Simulation summary

We ran rVV10 on PtTaNbTe6 (space group Cm) and found that its density of states within about 0.2 eV of the Fermi level is 0.268 states/eV per atom.
We ran r2SCAN on Mg5NiIn (space group P4/mmm) and found that its bulk modulus is 53 GPa.
When MnFe3Co2Ni2 (space group Amm2) (external pressure of 10 GPa) is calculated with optPBE-vdW, the density of states within about 0.2 eV of the Fermi level is 1.126 states/eV per atom, the spin polarisation near the Fermi level is 13.66 % and the largest spin moment on one atom is 2.189 μB.
We ran HISS on C18H16N2O4 (space group P-1) (external pressure of 4.5 GPa) and found that its calculated band gap is 3.44 eV.
We ran AM05 on In2S3 (space group R-3c) (-1% uniaxial strain along [11-20]) and found that its calculated band gap is 0.42 eV. As measured, unstrained In2S3 (β, I41/amd) has a band gap of 2.0 eV (direct).
When HfCoSi (space group Pnma) (+1.2% biaxial strain in the (001) plane) is calculated with PET-OMat-S (machine-learned potential), the volume is 14.6 Å³/atom.
When ScIn2AlN4 (space group I4/mmm) is calculated with MACE-MPA-0 (machine-learned potential), the elastic constant C44 is 138.6 GPa, the Poisson's ratio (Hill average) is 0.267, the longitudinal speed of sound in a polycrystal is 7.357 km/s, the transverse speed of sound in a polycrystal is 4.149 km/s and the elastic Debye temperature is 606.5 K.
We ran r2SCAN on RaMoF6 (space group R-3m) and found that its lattice constant a is 7.644 Å, its lattice constant c is 7.461 Å, its density is 5.752 g/cm³ and its mean distance to the nearest neighbour is 2.074 Å.
When iodine azide (space group Cmc2_1) (external pressure of 4 GPa) is calculated with rev-vdW-DF2, the hole mass (harmonic mean over directions) is 3.198 m_e.
When CO2 (space group Pbcn) is calculated with r²SCAN+D4, the energy relative to the Pa-3 structure is 13.24 meV/atom.
When Co3Ni3Ge2Si2 (space group Cm) is calculated with PET-OMat-S (machine-learned potential), the formation energy is -0.28 eV/atom.
When ZnHgSSe (space group P3m1) (in the unit cell of CdHgSSe) is calculated with PET-OMat-S (machine-learned potential), the lowest optical phonon at the zone centre (negative if imaginary) is 36.57 cm⁻¹.
When Y4Pb3Si5 (space group C2) is calculated with r2SCAN, the volume is 24.3 Å³/atom.
We ran GW (G0W0 from PBEsol) on CsAgS3 (space group C2/c) and found that its calculated smallest direct gap is 2.980 eV.
We ran PBEsol+D3(BJ) on Cs2Ba2PAs (space group P4mm) and found that its volume is 39.1 Å³/atom.
When vanadium(II) selenide (space group Cmcm) ([010] axis strained by +3%, remaining dimensions unchanged) is calculated with MACE-MPA-0 (machine-learned potential) (remark: doubtful: it relaxed to a cell whose proportions differ from the given one's by over 8%), the energy relative to the unstrained cell is 4.176 meV/atom and the uniaxial stress, positive in tension is 2.481 GPa.
We ran HSE06 on Zn2AlNSe2 (space group Cmc2_1) and found that its calculated band gap is 2.84 eV.
When K2Li2SrP2 (space group R-3m) (-3% biaxial strain parallel to (0001), zero out-of-plane strain) is calculated with PET-MAD-S 1.6 (machine-learned potential), the energy relative to the unstrained cell is 11.39 meV/atom and the mean in-plane stress, positive in tension is -1.998 GPa.
We ran PBEsol on MgZn6Se5Te2 (space group R3m) and found that its volume is 24.5 Å³/atom.
We ran PBEsol on Cs2PdF6 (space group Fm-3m) (in the unit cell of Fr2PdF6) and found that its bulk modulus is 12 GPa.
When YMnFeGe2 (space group I-4m2) (-0.75% biaxial strain in the (001) plane) is calculated with PBEsol, the density of states within about 0.2 eV of the Fermi level is 0.534 states/eV per atom, the spin polarisation near the Fermi level is -23.53 %, the largest spin moment on one atom is 2.302 μB, the magnetocrystalline anisotropy (positive for an easy axis) is 0.098 meV/atom, the magnetocrystalline anisotropy per volume (positive for an easy axis) is 1.003 MJ/m³ and the orbital moment of the most magnetic element is 0.023 μB.
When cesium trichlorovanadate(II) (space group P6_3/mmc) (+1.5% biaxial strain parallel to (0001), zero out-of-plane strain) is calculated with PET-OMat-S (machine-learned potential), the energy relative to the unstrained cell is 1.162 meV/atom and the mean in-plane stress, positive in tension is 0.400 GPa.
When Ti3Pt2NiSi3 (space group P3m1) is calculated with SCAN, the hole mass (harmonic mean over directions) is 2.441 m_e.
We ran HSE06 on MgHfNbC (space group P2/m) and found that its volume is 16.9 Å³/atom.